DFT results

Compound & Symmetry & Functional & Minimum optical phonon frequency ω_min at the Γ point (imaginary modes negative) [cm^-1] \\
\hline
Al2Ga2P3Sb & P3m1, no. 156 & SevenNet-0 (machine-learned potential) & 42.68 \\
L10 IrTa & - & PBEsol+SOC & 125.4 \\